Computed values

We ran DFT-r2SCAN on zirconium boride (No. 191) (AlB2 prototype, fully relaxed shear in the (10-10)[-12-10] slip system) (remark: not checked against measurements) and found that its engineering shear strain at the peak stress is 17.5 %. When the reaction Mo(PhEt)2* → Mo(PhEt)* + PhEt* on Mo(110) precovered with 9.1 H per nm² (1.75 nm² cell, PhEt: ethylbenzene) is calculated with optB88-vdW//rev-vdW-DF2 (remark: the same calculation in rev-vdW-DF2 missed its lab check on clean surfaces' barriers; the path may rise further; only an estimate, as no saddle converged), the activation barrier from the adsorbed reactant is 1.25 eV. When the reaction IrCl(CO)3(g) + 3/2 SiH2Cl2(g) → IrSi(s) + 1/2 SiCl2(g) + 3 CO(g) + 3 HCl(g) is calculated with ωB97M(2) with measured sublimation enthalpies and rev-vdW-DF2's formation energy of the solid (remark: the same calculation in ωB97M-V missed its lab check), the reaction enthalpy at 298 K is 2.62 eV. We ran DFT-PBEsol on ZrO2 in the monoclinic P21/c phase with cation-site fractions of 12.5% La and 6.25% Ce and a compensating O-site vacancy fraction of 3.12% (zero stress, one Zr26La4Ce2O62 special quasirandom structure (SQS)) (remark: not checked against measurements; the polar phase is strongly distorted) and found that its energy relative to the polar Pca21 phase is 27.7 meV per formula unit. We ran DFT-r2SCAN on tellurium at a substitutional site paired with an oxygen interstitial defect (Te_Si–O_i) in elemental silicon (charge +2, C1 but nearly Cs symmetry, local vibrational mode: the highest of 2, an asymmetric Si-O-Si stretch) and found that its isotope shift of the harmonic wavenumber (¹⁸O in place of ¹⁶O at the defect's O) is -52.1 cm-1. We ran RPBE//rev-vdW-DF2 on the reaction Mo(C6H6)* → Mo* + C6H6* on Si-terminated hexagonal MoSi2(10-11) (remark: this method puts whole depositions too far uphill) and found that its reaction energy (each species adsorbed separately) is 1.64 eV. We ran harmonic transition-state theory on RPBE//rev-vdW-DF2 on the elementary step SiCl2F2* + * → SiClF2* + Cl* on C54-TiSi2(111) with Si termination (remark: the reactant is unbound in this method, so this means little) and found that its log10 of the forward rate constant in s⁻¹ (200 °C) is 3.0, its log10 of the forward rate constant in s⁻¹ (300 °C) is 4.6 and its log10 of the forward rate constant in s⁻¹ (400 °C) is 5.8. When the reaction O-H* + Hf(NMe2)4 → O-Hf(NMe2)3* + HNMe2 (Hf(NMe2)4 = tetrakis(dimethylamido)hafnium) at a full inhibitor layer of trimethoxy(propyl)silane (bound by Si(nPr)(OMe)3 + H* → SiC5H13O2* + CH4O; 2.5 per nm²) on a-HfO2 with a surface OH coverage of 6.7 per nm² (slab cell with a surface area of 1.19 nm²) is calculated with r²SCAN+rVV10 (remark: an unconfirmed saddle; one patch of a glass that a learned potential made), the Bader charge of the reacting O atom at the transition state is -1.33 e, the Bader charge of the reacting H atom at the transition state is 0.56 e, the Bader charge of the reacting Hf atom at the transition state is 2.52 e and the Bader charge of the reacting N atom at the transition state is -1.23 e. We ran DD-RSH-CAM on Pt on Ga's site in alpha-Ga2O3 (R-3c) (remark: a lower state may be missing) and found that its zero phonon line (hole capture at charge 0) is 4.50 eV, its relaxation energy (hole capture at charge 0) is 1.58 eV, its mean phonon energy (hole capture at charge 0) is 64 meV, its lower bound on the Huang Rhys factor (hole capture at charge 0) is 24.7, its classical barrier to nonradiative capture (hole capture at charge 0) is 1.34 eV and its emission peak if radiative (hole capture at charge 0) is 2.92 eV. We ran RPBE on r²SCAN geometries on silver impurity atoms dissolved in tantalum disilicide (No. 180) (chemical potentials bounded by the elemental phases or spontaneous vacancy formation, competing compounds not considered) (remark: not checked against measurements) and found that its equilibrium activation energy of diffusion as an interstitial, from its most stable site (Ta-rich) is 4.93 eV and its equilibrium activation energy of diffusion as an interstitial, from its most stable site (Si-rich) is 4.26 eV. When hydroxylated bixbyite In2O3(111), with 3.4 bridging OH per nm², after replacing 0.6 OH per nm² by Cl (1.78 nm² cell) is calculated with r²SCAN+rVV10, the mean Bader charge (added Cl bonded to 2 In) is -0.69 e and the mean Cl-In bond length (added Cl bonded to 2 In) is 2.711 Å. We ran DFT-r2SCAN on Si substituting for Ge at the 90° Shockley partial in germanium (No. 227) (Burgers vector 1/6⟨112⟩, line along ⟨110⟩, glide plane (111), core structure: glide set, with the double-period reconstruction, one defect per 16.1 Å of line) (remark: this method missed its lab check in Si) and found that its binding energy to the dislocation (positive if they attract, charge 0) is 0.08 eV. When the sublimation 1/2 Ti2(C6H15NSi)2(NMe2)4(s) → TiC10H27N3Si(g) (C6H15NSi has SMILES CC(C)(C)[Si](C)(C)[N-2]) (P21/c molecular crystal with 2 formula units in the primitive unit cell) is calculated with r²SCAN+rVV10//rev-vdW-DF2 (remark: the same calculation in rev-vdW-DF2 missed its lab check on differences between like compounds), the static sublimation energy (no vibrations) is 308.4 kJ/mol and the sublimation enthalpy at 298 K is 304.4 kJ/mol. When WCl6 adsorbate on the clean (0001) surface of ruthenium (coverage 0.99 per nm², reacted: split into WCl4 (on Ru) and 2 × Cl (on Ru), 2 W-Cl bonds opened) is calculated with vdW-DF2 (remark: the same calculation in r2SCAN+rVV10 missed its lab check; other products may be lower), the reactive adsorption energy from the gas (negative if exothermic) is -4.75 eV. We ran r²SCAN+rVV10 on wurtzite-type Al0.67Sc0.33N with indium substituted on 2.08% of the cation sites (zero stress, one Al31Sc16InN48 special quasirandom structure (SQS)) and found that its density is 3.493 g/cm³, its effective polar phonon frequency (perpendicular to c) is 609 cm-1 and its effective polar phonon frequency (along c) is 493 cm-1. When oxygen vacancy near the a-HfO2/a-Al2O3 interface (0.1 Å into the amorphous Al2O3 from interface 1, total charge +1, reaction: H in the O vacancy → the vacancy + H on a nearby anion) is calculated with r²SCAN + transition-state theory with a kT/h prefactor (remark: one path at one site in one model; not checked against measurements), the log10 of the zero-point-corrected forward rate per second (at 125 °C) is -13.6 and the log10 of the zero-point-corrected forward rate per second (at 400 °C) is -2.6.